Relaxed structures from a DFT study of a free-standing (011) film of 4 cation layers cut from polar orthorhombic (Pca21) HfO2; polar axis c, bare

They can include metastable forms, forms that only their symmetry keeps from distorting, and reference structures, such as a clean host or a free molecule. Many lattices were held, and may come from another functional. Learned potentials proposed many of the starting structures, and made any amorphous part.

A film (8 Hf and 16 O atoms), relaxed in r2SCAN+rVV10:
24
Lattice="5.2247 0 0 0 7.1084 0 0 0 19.6" pbc="T T F"
O 4.537 1.55 7.043
O 1.734 1.55 6.99
O 1.734 5.105 6.99
O 4.537 5.104 7.043
Hf 0.589 3.327 7.409
Hf 0.589 6.881 7.409
Hf 3.15 1.55 8.491
Hf 3.149 5.104 8.491
O 2.035 3.327 8.79
O 2.035 6.882 8.791
O 4.531 3.327 8.961
O 4.531 6.881 8.961
O 3.411 1.55 10.639
O 3.411 5.104 10.639
O 0.682 1.549 10.81
O 0.682 5.103 10.81
Hf 4.794 3.327 11.109
Hf 4.793 6.881 11.109
Hf 2.129 1.549 12.192
Hf 2.129 5.103 12.192
O 0.986 3.326 12.61
O 3.407 3.327 12.558
O 0.986 6.88 12.61
O 3.407 6.881 12.558
